Crystal & Space group & Method & Cohesive energy (E$_c$) [eV per atom] \\
\hline
ScOs$_2$ & P6$_3$/mmc, hexagonal & DFT (r2SCAN) & 7.12 \\